First-principles data

When the gas-phase dissociative electron attachment e⁻ + SiH2Cl → SiHCl⁻ + H is calculated with r2SCAN-D4//ωB97X-D3(BJ) (remark: not checked against measurements), the thermochemical threshold energy at 0 K is 1.38 eV.
We ran ωB97M-V//ωB97X-D3(BJ) on the gas-phase dissociative ionization e⁻ + BCl(NMe2)2 → BCl(NMe2)⁺ + NMe2 + 2 e⁻ (remark: not checked against measurements) and found that its thermochemical threshold energy at 0 K is 11.10 eV.
We ran CCSD(T)//ωB97X-D3(BJ) on dissociative electron attachment to gas-phase BCl3(OH2) giving BCl2(OH2)⁻ (a weakly bound complex of fragments) + Cl (remark: not checked against measurements) and found that its thermochemical threshold energy at 0 K is 3.27 eV.
When the gas-phase dissociative electron attachment e⁻ + 1,3-C4F6 → CF2CFCCF2⁻ + F (parent molecule: hexafluoro-1,3-butadiene) is calculated with r2SCAN-D4//ωB97X-D3(BJ) (remark: not checked against measurements), the thermochemical threshold energy at 0 K is 2.31 eV.
We ran CCSD(T)//ωB97X-D3(BJ) on the gas-phase dissociative electron attachment e⁻ + OsCp → Os⁻ + Cp (remark: not checked against measurements; some of this molecule's thresholds have a large triples correction; a structure keeps a stray imaginary mode) and found that its thermochemical threshold energy at 0 K is 2.49 eV.
We ran r2SCAN-D4//ωB97X-D3(BJ) on the gas-phase dissociative ionization e⁻ + AlCl(NHMe) → Al(NHMe) + Cl⁺ + 2 e⁻ (remark: not checked against measurements) and found that its thermochemical threshold energy at 0 K is 16.69 eV.
When the gas-phase DEA reaction HOI + e⁻ → IO⁻ + H is calculated with r2SCAN-D4//ωB97X-D3(BJ) (remark: not checked against measurements), the thermochemical threshold energy at 0 K is 1.71 eV.
We ran PBE0-D3(BJ)//ωB97X-D3(BJ) on the fragmentation of gaseous TiO(OH) into TiO and OH⁻ upon electron capture (remark: not checked against measurements) and found that its thermochemical threshold energy at 0 K is 2.87 eV.
We ran PBE0-D3(BJ)//ωB97X-D3(BJ) on the gas-phase dissociative ionization e⁻ + AlHCl → AlCl + H⁺ + 2 e⁻ (remark: not checked against measurements) and found that its thermochemical threshold energy at 0 K is 15.18 eV.
We ran CCSD(T)//ωB97X-D3(BJ) on the gas-phase dissociative ionization e⁻ + TeH(OSiMe3) → Te(OSiMe3) + H⁺ + 2 e⁻ (remark: not checked against measurements) and found that its thermochemical threshold energy at 0 K is 16.20 eV.
When the reaction H2Se(g) + e⁻ → SeH⁺(g) + H(g) + 2e⁻ is calculated with ωB97M-V//ωB97X-D3(BJ) (remark: not checked against measurements), the thermochemical threshold energy at 0 K is 13.03 eV.
We ran B2GP-PLYP-D3(BJ)//ωB97X-D3(BJ) on the gas-phase dissociative ionization e⁻ + ZnMe2(PH3) → ZnMe(PH3)⁺ + CH3 + 2 e⁻ (remark: not checked against measurements) and found that its thermochemical threshold energy at 0 K is 8.30 eV.
We ran r2SCAN-D4//ωB97X-D3(BJ) on the gas-phase dissociative ionization e⁻ + HfCl(OEt) → HfCl⁺ + OEt + 2 e⁻ (remark: not checked against measurements; the spin-orbit correction may lower a closed shell slightly too much; a structure keeps a stray imaginary mode) and found that its thermochemical threshold energy at 0 K is 12.10 eV.
When the gas-phase ion-pair formation e⁻ + SbH2(NEtMe) → SbH(NEtMe)⁺ + H⁻ + e⁻ is calculated with ωB97M-V//ωB97X-D3(BJ) (remark: not checked against measurements), the thermochemical threshold energy at 0 K is 8.55 eV.
When the gas-phase dissociative ionization e⁻ + InI3 → InI2 + I⁺ + 2 e⁻ is calculated with B2GP-PLYP-D3(BJ)//ωB97X-D3(BJ) (remark: not checked against measurements), the thermochemical threshold energy at 0 K is 12.83 eV.
When the electron-induced dipolar dissociation of gaseous OsH2 into H⁻ and OsH⁺ is calculated with ωB97M-V//ωB97X-D3(BJ) (remark: not checked against measurements), the thermochemical threshold energy at 0 K is 10.30 eV.
We ran B2GP-PLYP-D3(BJ)//ωB97X-D3(BJ) on the gas-phase dissociative ionization e⁻ + Nb(NMe2)4 → Nb(NMe2)3 + NMe2⁺ + 2 e⁻ (remark: not checked against measurements; a ground state's spin is unsure; the ion is taken intact, though it has a lower isomer) and found that its thermochemical threshold energy at 0 K is 12.51 eV.
When the gas-phase ion-pair formation e⁻ + GaH2(OtBu) → GaH2⁻ + OtBu⁺ (rearranged) + e⁻ is calculated with ωB97M-V//ωB97X-D3(BJ) (remark: not checked against measurements), the thermochemical threshold energy at 0 K is 8.68 eV.
When the gas-phase dissociative electron attachment e⁻ + InMe(NMe2) → InMe + NMe2⁻ is calculated with PBE0-D3(BJ)//ωB97X-D3(BJ) (remark: not checked against measurements), the thermochemical threshold energy at 0 K is 0.62 eV.
We ran ωB97M-V//ωB97X-D3(BJ) on the gas-phase dissociative electron attachment e⁻ + Se(NMe2)2 → Se(NMe2) + NMe2⁻ (remark: not checked against measurements) and found that its thermochemical threshold energy at 0 K is 1.31 eV.
We ran B2GP-PLYP-D3(BJ)//ωB97X-D3(BJ) on the gas-phase dissociative ionization e⁻ + Hf(SiH3)4 → Hf(SiH3)3 + SiH3⁺ + 2 e⁻ (remark: not checked against measurements) and found that its thermochemical threshold energy at 0 K is 10.60 eV.
We ran r2SCAN-D4//ωB97X-D3(BJ) on the gas-phase dissociative electron attachment e⁻ + Te(SMe)2 → Te(SMe)⁻ + SMe (remark: not checked against measurements) and found that its thermochemical threshold energy at 0 K is 0.22 eV.
When the LuCl + Cl⁻ channel of DEA to gaseous LuCl2 is calculated with B2GP-PLYP-D3(BJ)//ωB97X-D3(BJ) (remark: not checked against measurements), the thermochemical threshold energy at 0 K is 0.86 eV.
We ran PBE0-D3(BJ)//ωB97X-D3(BJ) on the gas-phase ion-pair formation e⁻ + Zn(OEt)2 → Zn(OEt)⁻ + OEt⁺ (rearranged) + e⁻ (remark: not checked against measurements) and found that its thermochemical threshold energy at 0 K is 8.12 eV.
We ran B2GP-PLYP-D3(BJ)//ωB97X-D3(BJ) on the fragmentation of gaseous Y(SiH3)Cl2 into YCl2 and SiH3⁻ upon electron capture (remark: not checked against measurements) and found that its thermochemical threshold energy at 0 K is 1.14 eV.
We ran B2GP-PLYP-D3(BJ)//ωB97X-D3(BJ) on the gas-phase dissociative electron attachment e⁻ + Fe(dmbd)(CO)2 → Fe(dmbd)(CO)⁻ + CO (dmbd: 2,3-dimethylbutadiene) (remark: not checked against measurements; a ground state's spin is unsure; spin-contaminated) and found that its thermochemical threshold energy at 0 K is 1.04 eV.
When the RuI(CO)2⁺ + CO + 2e⁻ channel in electron ionization of gas-phase RuI(CO)3 is calculated with r2SCAN-D4//ωB97X-D3(BJ) (remark: not checked against measurements), the thermochemical threshold energy at 0 K is 9.84 eV.
We ran ωB97M-V//ωB97X-D3(BJ) on the gas-phase ion-pair formation e⁻ + SiH3(nBu) → SiH2(nBu)⁺ + H⁻ + e⁻ (remark: not checked against measurements) and found that its thermochemical threshold energy at 0 K is 9.73 eV.
When the gas-phase dissociative electron attachment e⁻ + GaMe2(OEt) → GaMe(OEt) + CH3⁻ is calculated with PBE0-D3(BJ)//ωB97X-D3(BJ) (remark: not checked against measurements), the thermochemical threshold energy at 0 K is 3.16 eV.
When the gas-phase dissociative electron attachment e⁻ + IrMe(CO) → Ir(CO) + CH3⁻ is calculated with r2SCAN-D4//ωB97X-D3(BJ) (remark: not checked against measurements), the thermochemical threshold energy at 0 K is 2.49 eV.
When the gas-phase dissociative electron attachment e⁻ + InMe(nPr) → In(nPr) + CH3⁻ is calculated with ωB97M-V//ωB97X-D3(BJ) (remark: not checked against measurements), the thermochemical threshold energy at 0 K is 1.13 eV.
We ran ωB97M-V//ωB97X-D3(BJ) on the gas-phase ion-pair formation e⁻ + GaH3(NHMe2) → GaH3⁻ + HNMe2⁺ + e⁻ (remark: not checked against measurements) and found that its thermochemical threshold energy at 0 K is 8.97 eV.